formula & symmetry & system & functional & result & experiment \\
\hline
Na2Au2SeS5 & C2 & - & HSE06 hybrid DFT & D_calc 4.305 g/cm³; mean distance to the closest neighbouring atom 2.324 angstrom; a-axis lattice constant 6.624 angstrom; unit-cell edge length b 11.08 angstrom; cell parameter along the c axis 7.143 angstrom; interaxial angle β in the conventional cell 92.41 ° & - \\
Pd2PtCu5 & Cmmm & - & r2SCAN meta-GGA & D_calc 11.62 g/cm³; mean distance to the closest neighbouring atom 2.573 angstrom; a-axis lattice constant 7.005 angstrom; unit-cell edge length b 7.671 angstrom; cell parameter along the c axis 3.859 angstrom; average Cu-site bond length (12 nearest neighbors) 2.638 angstrom & - \\
D022 NbAl3 & - & - & r2SCAN meta-GGA & D_calc 4.593 g/cm³; mean distance to the closest neighbouring atom 2.708 angstrom; a-axis lattice constant 3.830 angstrom; cell parameter along the c axis 8.568 angstrom; min. NN distance for Al 2.708 angstrom & a = 3.842, c = 8.604 Å (D0_22, polycrystal, about 0.6 at.% Ni dissolved, X-ray diffraction); NbAl3 (tetragonal, I4/mmm): density = 4.46 g/cm³ (theoretical density) \\
KTaF6 & P4_2/mcm & - & r2SCAN meta-GGA & D_calc 4.138 g/cm³; mean distance to the closest neighbouring atom 1.994 angstrom; a-axis lattice constant 5.264 angstrom; cell parameter along the c axis 9.673 angstrom; average K-site bond length (4 nearest neighbors) 2.602 angstrom & - \\
C16H4F6P2Te2 & P-1 & - & HSE06+D3 & D_calc 2.513 g/cm³; mean distance to the closest neighbouring atom 1.361 angstrom; a-axis lattice constant 4.141 angstrom; unit-cell edge length b 6.278 angstrom; cell parameter along the c axis 16.28 angstrom; average Te-site bond length (2 nearest neighbors) 2.061 angstrom & - \\
BeCu2SiTeSe3 & P1 & ordered P1 structure with 50% unlike-atom pairs & DFT (PBEsol) & D_calc 5.250 g/cm³; mean distance to the closest neighbouring atom 2.296 angstrom; a-axis lattice constant 6.721 angstrom; unit-cell edge length b 6.816 angstrom; cell parameter along the c axis 7.756 angstrom & - \\
Ba4ZrSn2RuO12 & R-3m & - & r2SCAN meta-GGA & D_calc 6.478 g/cm³; mean distance to the closest neighbouring atom 2.190 angstrom; a-axis lattice constant 5.923 angstrom; cell parameter along the c axis 29.64 angstrom; average Zr-site bond length (6 nearest neighbors) 2.078 angstrom & - \\
Sc4ZrAu & P4/mmm & - & r2SCAN meta-GGA & D_calc 5.625 g/cm³; mean distance to the closest neighbouring atom 3.057 angstrom; a-axis lattice constant 3.244 angstrom; cell parameter along the c axis 13.13 angstrom; average Au-site bond length (12 nearest neighbors) 3.021 angstrom & - \\
Gd6TaO12 & R-3 & - & DFT (PBEsol) & D_calc 8.349 g/cm³; mean distance to the closest neighbouring atom 2.140 angstrom; a-axis lattice constant 9.833 angstrom; cell parameter along the c axis 9.380 angstrom; average Gd-site bond length (7 nearest neighbors) 2.347 angstrom & - \\
HgZnO2 & I4_1/amd & - & r2SCAN meta-GGA & D_calc 10.07 g/cm³; mean distance to the closest neighbouring atom 2.099 angstrom; a-axis lattice constant 4.583 angstrom; cell parameter along the c axis 9.359 angstrom; average Hg-site bond length (6 nearest neighbors) 2.426 angstrom & - \\
CaPt2GaPb & P4/nmm & - & r2SCAN meta-GGA & D_calc 11.12 g/cm³; mean distance to the closest neighbouring atom 2.755 angstrom; a-axis lattice constant 4.218 angstrom; cell parameter along the c axis 11.87 angstrom; average Pb-site bond length (5 nearest neighbors) 2.749 angstrom & - \\
Sn3Sc2Se6 & P-31m & - & r2SCAN meta-GGA & D_calc 5.019 g/cm³; mean distance to the closest neighbouring atom 2.820 angstrom; a-axis lattice constant 6.992 angstrom; cell parameter along the c axis 7.188 angstrom; average Sc-site bond length (6 nearest neighbors) 2.754 angstrom & - \\
Fe3Co & P2/m & - & DFT (PBEsol) & D_calc 8.444 g/cm³; mean distance to the closest neighbouring atom 2.431 angstrom; a-axis lattice constant 2.440 angstrom; unit-cell edge length b 3.980 angstrom; cell parameter along the c axis 4.659 angstrom; interaxial angle β in the conventional cell 100.1 ° & - \\
Ag2InGaO4 & P312 & - & r2SCAN meta-GGA & D_calc 7.215 g/cm³; mean distance to the closest neighbouring atom 2.052 angstrom; a-axis lattice constant 5.435 angstrom; cell parameter along the c axis 12.53 angstrom & - \\
Na2PtC6N6 & P-31m & - & DFT (PBEsol) & D_calc 2.573 g/cm³; mean distance to the closest neighbouring atom 1.403 angstrom; a-axis lattice constant 6.616 angstrom; cell parameter along the c axis 6.761 angstrom; average Na-site bond length (6 nearest neighbors) 2.524 angstrom & - \\
CuHfO3 & R-3 & - & r2SCAN meta-GGA & D_calc 8.523 g/cm³; mean distance to the closest neighbouring atom 2.031 angstrom; a-axis lattice constant 5.310 angstrom; cell parameter along the c axis 13.89 angstrom; average Cu-site bond length (6 nearest neighbors) 2.128 angstrom & - \\